* trigonal ZrIn₂Cl₆ in #164: rev-vdW-DF2 ΔHf -1.59 eV/atom